{"formula": "Mg1 Pd1 Sr1 Zn1", "sg": "R3m, No. 160", "case": "neutral vacant Mg site (Va_Mg), 32-site supercell", "xc": "BEEF-vdW", "density of states within about 0.4 eV of the Fermi level [states/eV per atom]": 0.473}
{"formula": "Ga3 Ir1 Sc3", "sg": "C2/m, No. 12", "case": "neutral vacant Sc site (Va_Sc) (9-fold site), 42-site supercell", "xc": "DFT-r2SCAN", "density of states within about 0.4 eV of the Fermi level [states/eV per atom]": 0.618}